{"formula": "Ag", "sg": "Fm3̄m", "case": "substitutional Re dopant", "xc": "DFT (PBEsol)", "remark": "it's magnetic in only some functionals; its electronic state is unsure", "m_loc(Re defect), sign relative to the total moment of the cell [μB]": 0.00}